{"compound": "CuPt-ordered InAs0.5P0.5", "system": "P_In center, 3a position with (x, y, z) = (0, 0, 0)", "method": "r2SCAN+rVV10 with HSE06 band edges", "E(2+/+) - E_VBM [eV]": 0.73, "E_CBM - E(2+/+) [eV]": 0.10, "E(+/0) - E_VBM [eV]": 0.79, "donor ionization energy (+/0) [eV]": 0.04}
{"compound": "wurtz-kesterite Ag2CdSnS4", "system": "Sr_Ag center, 2a position with (x, y, z) = (0, 0.16, 0)", "method": "r2SCAN+rVV10 with HSE06 band edges", "E(+/0) - E_VBM [eV]": 1.56, "donor ionization energy (+/0) [eV]": 0.02}
{"compound": "Na2Mg2NiH6", "space_group": "Pnma", "system": "Ni vacancy", "method": "HSE06 hybrid DFT", "E(2+/0) - E_VBM [eV]": 0.02, "E_CBM - E(2+/0) [eV]": 2.58}
{"compound": "CuInSeS", "space_group": "Cc", "system": "Mg_Cu center", "method": "HSE06 hybrid DFT", "E(+/0) - E_VBM [eV]": 1.00, "donor ionization energy (+/0) [eV]": 0.00}